Within r²SCAN, Ta₂W₅ in R-3m is found to have a density of states within about 0.2 eV of the Fermi energy of 0.360 states/eV per atom. InGaPSb in P3m1 (-3% biaxial strain in the (0001) plane, other dimensions held) was studied in GGA-PBEsol, where its density of states within about 0.2 eV of the Fermi energy equals 0.221 states/eV per atom, its average electron speed at the Fermi level equals 3.968 10⁵ m/s, its strain energy equals 18.74 meV atom⁻¹ and its mean biaxial stress (tension positive) equals -3.834 GPa. Within GGA-PBEsol, Mg₃Sc₂Ru in P4/mmm is found to have a density of states within about 0.2 eV of the Fermi energy of 0.454 states/eV per atom, a Hill shear modulus of 33.32 GPa, an E_Hill of 83.95 GPa, a C11 of 142.0 GPa, a C12 of 24.74 GPa and a C13 of 43.01 GPa. Al₂Ru in P4/mmm was studied in r2SCAN-L, where its density of states within about 0.2 eV of the Fermi energy equals 0.193 states/eV per atom. Within BLYP, LaCuSb₂ in P4/nmm (remark: doubtful) is found to have a density of states within about 0.2 eV of the Fermi energy of 0.350 states/eV per atom. Within r2SCAN+rVV10, PtPdGeSi in Pmn2₁ is found to have a density of states within about 0.2 eV of the Fermi energy of 0.241 states/eV per atom. HfZr2S2Se2Te2 in Cm (+2.4% biaxial strain in the (001) plane, other dimensions held) was studied in r2SCAN+D3(BJ), where its density of states within about 0.2 eV of the Fermi energy equals 0.052 states/eV per atom, its strain energy equals 6.707 meV atom⁻¹ and its mean biaxial stress (tension positive) equals 1.597 GPa. Nb2W5 in R-3m (-0.5% biaxial strain in the (0001) plane) was studied in HSE, where its density of states within about 0.2 eV of the Fermi energy equals 0.340 states/eV per atom and its strain energy equals 0.764 meV atom⁻¹.